Simulation summary

Compound	Case	Functional	Remark	Quadrupole coupling C_Q of ¹⁷O [MHz]	Field-gradient asymmetry η
low-density amorphous structure of InGaZnO4 at 5.53 grams per cubic centimetre	O atom (bonded to 2 In and 1 Zn; to 3 In without the defect; 2.87 Å from the defect) at an O vacancy holding one H (charge -1; as H on metal; the missing O was bonded to 3 In and 1 Ga; nearest metals Ga at 1.9 Å, In at 2.6 Å, In at 2.7 Å, In at 3.1 Å and Ga at 3.2 Å)	r2SCAN meta-GGA	such values missed their lab check; a learned potential made the glass; metals trap two of the electrons, and in HSE06 such forms are almost never as stable as charge +1; includes a lasting rearrangement of the glass	2.73	0.80